Simulation summary

Calculations on a Σ5(310) grain boundary in Cu with C in hole 1 and C in hole 3 and C for its roomy atom, in a 3-fold cell with PET-MAD (a learned potential) yield a segregation energy per point defect of -0.855 eV, a grain-boundary energy γGB of 0.271 J/m2 and an excess free volume of 0.680 Å.
With PET-MAD (a learned potential, unrelaxed), we obtain for Sn for Si in plane 3 (site 1, with 4 Si as neighbours) at a contact of amorphous Ti0.50Si0.50 on Si, wide sample 7 a segregation energy relative to the bulk of 0.273 eV.